Simulation summary

Mg$_{2}$CdH$_{6}$ in P4$_{2}$/mnm by HSEsol => calculated band gap E$_{g}$ 3.31 eV